Mg3Zn12GeF32 (space group C2)
functional: derived from HSE06, and from the study of self-trapping (r2SCAN+rVV10, with the carrier's self-interaction removed), with any spin-orbit correction
computed band gap, with any spin-orbit shift, less the depth of the self-trapped hole's level: 1.43 eV

hexagonal Sc21KB24Sb6N6 (space group P-62m)
functional: r2SCAN
volume: 13.7 Å³/atom

GdHfTaO6 (space group Pna21)
functional: HSE06
density: 8.90 g/cm³
energy above competing phases: 11 meV/atom

CaBe5N4 (space group I-4)
functional: an optimally tuned hybrid (PBE-based)
computed excess of the least direct gap over the band gap, by the optimally tuned hybrid: 0.68 eV
tuned share of exact exchange at short range: 25.8 %
spread of the Wannier function that it's tuned on: 1.47 Å²

monoclinic H6Si2C2O3 (space group C2)
functional: r2SCAN+rVV10
shear modulus: 11 GPa
Young's modulus: 26 GPa

TlY2Sc6Se3S9 (space group P-3m1)
functional: r2SCAN
volume: 26.2 Å³/atom

trigonal ZnCd2TeSe2 (space group P3m1)
functional: r2SCAN
volume: 28.8 Å³/atom

Ca4TlN (space group Cmcm)
functional: r2SCAN+rVV10
magnetic moment: 0.04 μB/atom

(10-17) rhombohedral CuScSb surface (space group R3m)
functional: r2SCAN
surface energy: 1.20 J/m2

triclinic N2H7CuAl2F8 (space group P1)
functional: r2SCAN
magnetic moment: 0.00 μB/atom

NbNi2Pd (space group I4/mmm)
functional: r2SCAN+rVV10
volume: 13.1 Å³/atom

tetragonal SnBeK2Se4 (space group I-42m)
functional: PBEsol
density: 4.26 g/cm³
energy above competing phases: 32 meV/atom

tetragonal AuLi2GeTe4 (space group I-42m)
functional: r2SCAN+rVV10
density: 5.61 g/cm³
energy above competing phases: 117 meV/atom
cohesive energy: 3.01 eV/atom
states at Fermi level: 0.64 per eV per atom

Li2ZrO3 (space group C2/c)
functional: HSE06
computed band gap: 5.83 eV

rhombohedral In7Te10 (space group R32)
functional: HSE06+D3
computed least direct gap: 1.76 eV
computed band gap with spin-orbit coupling: 1.52 eV
density: 5.98 g/cm³
energy above competing phases: 5 meV/atom

triclinic Sn10Sr7As12 (space group P-1)
functional: r2SCAN+rVV10
shear modulus: 33 GPa
Young's modulus: 80 GPa

SrCd2As2 (space group P-3m1)
functional: r2SCAN+rVV10
density: 6.04 g/cm³
energy above competing phases: -92 meV/atom
cohesive energy: 2.93 eV/atom

orthorhombic Ir3ReMo2 (space group Pmma)
functional: r2SCAN
magnetic moment: 0.00 μB/atom

orthorhombic CaNaAsO4 (space group Cmcm)
functional: r2SCAN+rVV10, averaged at 300 K
mean hole mass: 3.57 mₑ

(210) B20 iron monosilicide surface
functional: r2SCAN
surface energy: 2.30 J/m2

orthorhombic Rb4P3 (space group Cmcm)
functional: r2SCAN+rVV10
largest atomic moment: 0.12 μB
magnetisation: 0.00 T

HfTi2PbC2 (space group P63/mmc)
functional: r2SCAN
density: 9.62 g/cm³
energy above competing phases: -9 meV/atom
cohesive energy: 6.47 eV/atom
states at Fermi level: 0.34 per eV per atom

La10Cu7O22 (space group Cmmm), (010) surface
functional: r2SCAN+U+rVV10
ionization potential: 6.26 eV

rhombohedral AlSiSe (space group R-3m)
functional: r2SCAN+rVV10
density: 3.17 g/cm³
energy above competing phases: -18 meV/atom
cohesive energy: 4.33 eV/atom